Calculated properties

[r²SCAN] Nb-Ir compound NbIr [No. 123], -1.5% uniaxial strain along [100], other dimensions held: average nearest-neighbor distance ⟨dNN⟩ = 2.789 Å, smallest first-neighbour distance of iridium = 2.789 Å, longest Ir bond length in the first coordination shell = 2.861 Å
[r²SCAN] Cs2AuAlH6 [Cm]: average volume per atom = 20.9 Å3/atom
[HSE06] CdIn2SiO6 [R3]: calculated minimum direct band gap = 3.270 eV
[mBEEF] CuGeNO [Pmc21]: electron effective mass m* = 0.49 m_e
[LDA] Bi2Te2O7 [No. 12]: electron effective mass m* = 0.64 m_e
[SOGGA11] TiGe2 [I4/mmm], on the lattice of WGe2 (remark: without LO-TO splitting): top zone-centre optical mode = 237 cm^-1
[HSE06] beryllium cadmium selenide BeCdSe2 [No. 115]: calculated band gap = 2.49 eV
[GGA-PBEsol] cobalt palladium silicide CoPd2Si6 [No. 164]: density of states within about 0.2 eV of the Fermi energy = 0.195 states/eV per atom
[PET-OMat-S (machine-learned potential)] AlZnPS [No. 160]: polycrystalline shear modulus in the Voigt-Reuss-Hill approximation = 41.21 GPa, Hill-averaged Young's modulus = 104.3 GPa, elastic stiffness constant C11 = 135.2 GPa, elastic stiffness constant C12 = 45.91 GPa, elastic stiffness constant C13 = 38.43 GPa, elastic stiffness constant C33 = 149.6 GPa
[BEEF-vdW] SiTeI [No. 12]: calculated band gap = 1.30 eV
[HSE06] Ga2In3P4Sb [No. 8], +2.25% shear strain between [100] and [010]: average nearest-neighbor distance ⟨dNN⟩ = 2.450 Å, smallest first-neighbour distance of antimony = 2.610 Å, longest Sb bond length in the first coordination shell = 2.800 Å
[GAM] Ga2In2BAs5 [No. 119], +4.5% uniaxial strain along [110]: calculated band gap = 0.00 eV